First-principles data

Q: What does r²SCAN give for Ru at the Σ5 (210)[001] symmetric tilt grain boundary in bcc W (substituting for W on the boundary plane, one solute atom per 0.90 nm²) (remark: this method missed its lab check)?
A: The energy of the segregated solute minus that of the solute on a substitutional site in bulk W is -1.31 eV.